| compound | system | theory | Co IAO atomic charge [e] | net IAO charge of the L-tartrate ligand [e] | average intrinsic atomic orbital (IAO) charge per coordinated water molecule [e] | most positive H atomic charge (IAO) [e] |
|---|---|---|---|---|---|---|
| uncharged aqueous species [Co(C4H3O6)(H2O)3] | octahedral, singlet, ligand bound by 1 alcohol O and 2 carboxyl O, protonated at alcohol O; ligand, in any protonation state: L-tartrate | ωB97M-V/SMD//B3LYP-D4 with no outer waters | 1.44 | -1.95 | 0.17 | 0.444 |